In-Ga-Zn oxide (amorphous, 1:4:1 metal atomic ratio), O atom (of a hydroxyl; neighbours Ga at 1.88 Å (which has 4 O), In at 2.10 Å (6 O); H at 0.974 Å; 0.97 Å from the defect) at interstitial H (charge -1; as a hydroxyl; nearest metals Ga at 2.5 Å, Ga at 2.6 Å, In at 2.8 Å, Ga at 2.8 Å and Ga at 3.6 Å) by r2SCAN ΔSCF (remark: a learned potential made the glass; metals trap two of the electrons, and in HSE06 such forms are almost never as stable as charge +1; without the cell's charged background, about 0.2 eV higher per unit of positive charge) => core-electron binding energy shift ΔCEBE of O 1s from the O mean in the defect-free film 1.01 eV
MgO (space group Fm-3m), Pt on Mg's site, charge +2, atom: O with 1 Pt at 2.05 Å and 5 Mg at 2.14 to 2.23 Å, 2.0 Å from the defect by HSE06 ΔSCF on r2SCAN geometries (remark: such values missed their lab check) => ΔE<sub>B</sub>(O 1s) relative to the perfect crystal 1.75 eV